TiZnZr in I4mm by LDA => density of states within about 0.2 eV of the Fermi level 1.142 states/eV per atom, mean Fermi velocity 2.850 10⁵ m/s
Mo3Ni2 in C2/m by HSE06 => density of states within about 0.2 eV of the Fermi level 0.386 states/eV per atom
Ti2CuAl3 in R-3m, +2.25% biaxial strain in the (11-20) plane, other dimensions held by PBEsol => density of states within about 0.2 eV of the Fermi level 0.948 states/eV per atom, spin polarisation near the Fermi level -8.02 %, largest spin moment on one atom 0.222 μB, energy relative to the unstrained cell 14.46 meV/atom, mean in-plane stress, positive in tension 6.584 GPa
BaCo2N2Pd2Sr3 in Fmmm by HSE06 => density of states within about 0.2 eV of the Fermi level 0.318 states/eV per atom
Au4Nb in I4/m, -0.8% uniaxial strain along [001] by PBEsol => density of states within about 0.2 eV of the Fermi level 0.949 states/eV per atom, energy relative to the unstrained cell 0.240 meV/atom, uniaxial stress, positive in tension -0.476 GPa
BiSbSc2 in P63/mmc by LDA => density of states within about 0.2 eV of the Fermi level 0.241 states/eV per atom, shear modulus (Hill average) 39.53 GPa, Young's modulus (Hill average) 100.5 GPa, elastic constant C11 107.9 GPa, elastic constant C12 48.82 GPa, elastic constant C13 57.98 GPa
MgRh3Ti2 in P4/mmm by r2SCAN+rVV10 => density of states within about 0.2 eV of the Fermi level 0.680 states/eV per atom
Mo7Ti in P4/mmm by LDA => density of states within about 0.2 eV of the Fermi level 0.522 states/eV per atom
La5Ag in P4/mmm, +2% biaxial strain in the (110) plane by PBEsol => density of states within about 0.2 eV of the Fermi level 1.437 states/eV per atom, energy relative to the unstrained cell 3.971 meV/atom, mean in-plane stress, positive in tension 0.914 GPa
MoNbW4 in C2/m by LAK => density of states within about 0.2 eV of the Fermi level 0.344 states/eV per atom
C2GeSiTa4 in P-6m2 by HSE06 => density of states within about 0.2 eV of the Fermi level 0.268 states/eV per atom, shear modulus (Hill average) 124.3 GPa, Young's modulus (Hill average) 316.6 GPa, elastic constant C11 338.6 GPa, elastic constant C12 163.1 GPa, elastic constant C13 182.2 GPa
3R-NbS2 in R3m by r2SCAN+D3(BJ) => density of states within about 0.2 eV of the Fermi level 0.925 states/eV per atom, mean Fermi velocity 2.179 10⁵ m/s
CMoV in P21/m by r2SCAN => density of states within about 0.2 eV of the Fermi level 0.490 states/eV per atom, Drude plasma energy (mean over directions) 4.937 eV, resistivity times mean free path, ρλ (mean over directions) 9.792 10⁻¹⁶ Ω m²
InMg2N in P63/mmc by HSE12s => density of states within about 0.2 eV of the Fermi level 0.194 states/eV per atom
Mg2GeSn in I4/mmm by HSE06 => density of states within about 0.2 eV of the Fermi level 0.330 states/eV per atom, mean Fermi velocity 12.58 10⁵ m/s, shear modulus (Hill average) 10.11 GPa, Young's modulus (Hill average) 28.55 GPa, elastic constant C11 63.40 GPa, elastic constant C12 59.12 GPa
Cu3Sn2 in C2/m by HSE06 => density of states within about 0.2 eV of the Fermi level 0.254 states/eV per atom
AgCu3Nb6 in Amm2, -2.25% biaxial strain in the (010) plane by HSE06 => density of states within about 0.2 eV of the Fermi level 0.434 states/eV per atom, energy relative to the unstrained cell 16.82 meV/atom, mean in-plane stress, positive in tension -7.724 GPa
AlCuPt in P-3m1 by WC => density of states within about 0.2 eV of the Fermi level 0.310 states/eV per atom
Cu2HgSe2SnTe2 in Fmm2, +1% uniaxial strain along [010] by r2SCAN => density of states within about 0.2 eV of the Fermi level 0.087 states/eV per atom, energy relative to the unstrained cell 0.473 meV/atom, uniaxial stress, positive in tension 0.534 GPa
ordered Sc2In0.5Al0.5 in P-6m2, +4.5% shear strain between [0001] and [1-100] by r2SCAN+SOC => density of states within about 0.2 eV of the Fermi level 1.258 states/eV per atom, energy relative to the unstrained cell 6.963 meV/atom, shear stress 2.243 GPa
Ag4In3La2Zn in Amm2, +4.5% shear strain between [100] and [010] by PBEsol (remark: doubtful) => density of states within about 0.2 eV of the Fermi level 0.654 states/eV per atom
Nb2Si2W in P4/mbm by r2SCAN+D3(BJ)-ATM => density of states within about 0.2 eV of the Fermi level 0.517 states/eV per atom
CaP2Zr in R-3m by HSE06 => density of states within about 0.2 eV of the Fermi level 0.082 states/eV per atom
MgNbSb in P4/nmm by rSCAN => density of states within about 0.2 eV of the Fermi level 0.674 states/eV per atom